Calculated properties

## SrAl2Si2 (#164), Sn substitutional on Al, 1/12 substitution
LAK results
D(E) averaged from about 0.4 eV below to about 0.4 eV above EF: 0.109 states/eV per atom

## (010) Al2B2As3Sb surface (#8), 7.4 Å thin film
PBEsol+D3(BJ) results
ionisation energy: 4.86 eV

## CdP2 (cadmium diphosphide) (#98)
PET-OMAD-S (machine-learned potential) results
E_f: -0.11 eV atom⁻¹

## alpha-aluminium
r2SCAN results
D(E) averaged from about 0.4 eV below to about 0.4 eV above EF: 0.382 states/eV per atom

## HfTiO4 (hafnium titanate) (#12), (100)-oriented surface, 15.0 Å thin film
PET-OMAD-S (machine-learned potential) results
surface formation energy: 1.25 J/m²

## CsRbAs2O4 (Pmc21)
PBEsol results
remark: doubtful
me*: 2.90 m_0

## W3MoSi8 (#65)
LDA results
D(E) averaged from about 0.4 eV below to about 0.4 eV above EF: 0.124 states/eV per atom

## Ga3As2Sb (Imm2)
PW91 results
remark: doubtful: it includes the strain energy of another functional's geometry
E_f: -0.27 eV atom⁻¹

## isoferroplatinum (Pt3Fe), (111)-oriented surface, 4.5 Å thin film
PET-OMat-S (machine-learned potential) results
remark: not the ground state
surface formation energy: 1.56 J/m²

## MoReS4 (#12), two-dimensional crystal, 5-layer
LDA results
WF: 4.67 eV

## AlIn3GaP3As2 (#6)
PBE results
remark: doubtful: it includes the strain energy of another functional's geometry
mixing energy relative to In4GaP3As2 and Al4GaP3As2 in the R3m structure: 9.635 meV/atom

## Bi3SbTe6 (#8), two-dimensional crystal, 2-layer
r2SCAN+D4 results
theoretical minimum direct energy gap: 0.688 eV

## HfSSe, P substituting for S in a sheet, 8.33% P
PBEsol results
WF: 5.64 eV

## WS2 (tungsten(IV) sulfide), two-dimensional crystal
HSE06 results
ionisation energy: 6.12 eV

## SnZnSe2 (#160), two-dimensional crystal, 3-layer
LDA results
remark: doubtful
conduction band minimum below the vacuum level: 4.33 eV

## GeSiO4 (#65), neutral missing Ge atom, 24-atom cell, chemical potentials of the pure elements
MACE-MPA-0 (machine-learned potential) results
defect formation enthalpy ΔHf: 10.10 eV

## InAlPAs (Cc)
PBEsol results
minimum nearest-neighbour distance: 2.373 Å

## T2-MgAl2C2, Pb substitutional on Al, 1/12 substitution
r2SCAN results
remark: doubtful: it includes the strain energy of another functional's geometry
substitution energy E_sub: 6.02 eV

## Cr2ICl2Br3, two-dimensional crystal
MS2 results
remark: doubtful: the cell and its end members may not have kept one structure
E_mix (reference: Cr2Cl3Br3 and Cr2I3Br3 sheets of the same type): -1.738 meV/atom

## (10-10) delta′-niobium(III) nitride surface (#194), 10.2 Å thin film
PBE results
remark: doubtful: it includes the strain energy of another functional's geometry
surface formation energy: 2.18 J/m²

## GaAlSb2 (#160)
PBE results
V/N: 30.0 A^3/atom

## Na3Cl2Br (#12)
PBEsol results
ρ: 2.603 g/cm^3
mean nearest-neighbor separation: 2.810 Å
average distance from Na to its 6 nearest neighbors: 2.860 Å

## 6H-zinc monosulfide (#186)
HSE06@PBE results
theoretical minimum direct energy gap: 3.433 eV
experimental value: band gap = 3.84 eV (6H)

## WMoS2Se2 (#8), two-dimensional crystal, 1-layer slab
PBE+D3(BJ) results
ionisation energy: 5.43 eV